{"compound": "orthorhombic PbZrO3 (lead(II) zirconate)", "space_group": "Amm2, orthorhombic", "system": "(100)-oriented surface", "method": "r²SCAN", "surface energy σ [J m-2]": 0.93}